Calculated properties

monoclinic Bi₃Sb₅ in Cm, No. 8, ordering with Cm symmetry, 58% of pairs unlike / PBE+D3(BJ) / volume 32.3 Å³/atom
trigonal ordered AlSe₀.₇₅S₀.₂₅ in P3m1, No. 156 / SevenNet-0+D3(BJ) (machine-learned potential) / volume 24.0 Å³/atom